Simulation summary

r2SCAN molecular dynamics run on Si3N4, recoiling N atom, β-Si3N4 structure, on a threefold axis, bonded to 3 Si, 182-atom cell at 0 K, kicked about 3° off [11-20], 22° from pointing at a bonded neighbour, on a line that passes 0.2 Å from the N atom 4.8 Å ahead, one trajectory after a recoil of 32.6 eV finished: time of the highest potential energy = 53.3 fs, distance of the struck atom from its site (at the highest potential energy) = 2.55 Å, closest N-N approach in the cell = 1.22 Å, closest N-Si approach in the cell = 1.13 Å, closest Si-Si approach in the cell = 2.23 Å